Computed values

1. am-InGaZnO₄, Zn atom (bonded to 4 O; 3.32 Å from the defect) at an O vacancy holding one H (charge +1; as H on metal; the missing O was bonded to 1 In and 3 Zn; nearest metals Zn at 1.9 Å, Zn at 2.0 Å, In at 2.0 Å, Zn at 2.8 Å and Zn at 3.3 Å): LAK on r²SCAN geometries (remark: such values missed their lab check; a learned potential made the glass; includes a lasting rearrangement of the glass) quadrupole coupling C_Q of ⁶⁷Zn 29.8 MHz